DFT results

PET-OMAD-S (machine-learned potential) gives Mg₃Y₆Al₂In (Immm, #71) (+1.5% [010]/[001] shear strain) a softest optical mode frequency at q = 0 (negative if unstable) of 44.83 cm⁻¹.